When an O atom (neighbours Ga at 1.90 Å (which has 5 O), Zn at 2.03 Å (5 O), In at 2.08 Å (4 O); 2.6 Å from the defect) at an O vacancy holding one H (charge +1; as H on metal; the missing O was bonded to 2 In, 1 Ga and 1 Zn; nearest metals In at 2.0 Å, Zn at 2.1 Å, Ga at 2.2 Å, In at 2.8 Å and Zn at 3.2 Å) in glassy InGaZnO₄ is calculated with LAK ΔSCF on r²SCAN geometries (remark: not checked against measurements; a learned potential made the glass; without the cell's charged background, about 0.2 eV higher per unit of positive charge), the core-level O 1s binding-energy shift (relative to its element's mean in the defect-free film) is -0.19 eV.